Calculated properties

Compound & Space group & Case & Method & Remark & Result \\
\hline
B$_{6}$O$_{10}$Sr & #4 & - & DFT-r2SCAN & - & shear elastic modulus 140 GPa; Young's modulus 326 GPa \\
B$_{10}$In$_{8}$O$_{30}$RuZr (013) & #2 & on: cation & DFT-r2SCAN & with the H2O split & H$_{2}$O adsorption energy at a metal or metalloid cation site -1.77 eV; cation-site adsorption energy of CO relative to that of H$_{2}$O -1.25 eV \\